Calculated properties

Task: estimate the DFT (r2SCAN) result for HfP2O7 (Pnnm).
Answer: formation energy per atom -2.87 eV atom⁻¹

Task: estimate the DFT (r2SCAN) result for orthorhombic Y3Sc4Ga4 (#71).
Answer: formation energy per atom -0.51 eV atom⁻¹

Q: What does DFT (r2SCAN) give for monoclinic Y6AsP3S2 (#12)?
A: The formation energy per atom is -2.06 eV atom⁻¹.

Task: estimate the DFT (r2SCAN) result for monoclinic Ag2Ga5Al4 (#12).
Answer: formation energy per atom 0.12 eV atom⁻¹

Task: estimate the DFT (r2SCAN) result for trigonal Mg2Rh3Sn (#164).
Answer: formation energy per atom -0.66 eV atom⁻¹

Task: estimate the r2SCAN+rVV10 result for rhombohedral Ca3La5Te8 (#166).
Answer: formation energy per atom -1.84 eV atom⁻¹

Q: What does r2SCAN+U+rVV10 give for monoclinic Tl2CoI4 (#11)?
A: The formation energy per atom is -0.53 eV atom⁻¹.

Q: What does DFT (r2SCAN) give for tetragonal GdNi2Sn2 (#129)?
A: The formation energy per atom is -0.50 eV atom⁻¹.